Calculated properties

Al4PBi2Sb [P3m1], (11-20) surface, 8.7 Å film by DFT-r2SCAN → ionization potential 4.91 eV
orthorhombic Ge1 Sc2 Se1 Te3 [Imm2], (010) surface plane, t_film = 8.7 Å by DFT-HSE06 → electron affinity χ 3.88 eV